First-principles data

When ScInN$_2$ in P4/mmm is calculated with DFT-LDA, the calculated band gap is 0.62 eV.